Sr3MgCdAs2Se2 (#10) | r2SCAN+rVV10 | volume: 27.4 Å3/atom
Sr26SiO27 (#160) | r²SCAN | volume: 17.2 Å3/atom
AgBi8Sc7(BO3)16 (P-1) | r2SCANh | volume: 11.4 Å3/atom
K2VSbSe2S3 (#62) | r2SCAN+rVV10 | volume: 28.5 Å3/atom
Rh4Pd2Be5 (I4/mmm) | r²SCAN | volume: 11.1 Å3/atom
CsLiGa2Te2Se2 (#12) | r2SCAN+rVV10 | volume: 30.9 Å3/atom
In2N (P63mc) | r2SCAN+rVV10 | volume: 17.0 Å3/atom
Ba2GeO4 (Pnma) | r²SCAN | volume: 16.9 Å3/atom
W2NiPt3 (#25) | r²SCAN | volume: 14.5 Å3/atom
Fe6RuPd (#99) | r²SCAN | volume: 12.4 Å3/atom
BaSc2Se4 (#63) | r2SCAN+rVV10 | volume: 25.6 Å3/atom
CsNb12C6O6 (#162) | r²SCAN | volume: 15.1 Å3/atom
MgSc2HfTe6 (Fdd2) | r2SCAN+rVV10 | volume: 29.6 Å3/atom
CsK2Pd4Sn2 (#42) | GGA-PBEsol | volume: 35.2 Å3/atom
Ta9Zn (#65) | r²SCAN | volume: 17.7 Å3/atom
SrLaFeMoO6 (#4) | r²SCAN | volume: 12.4 Å3/atom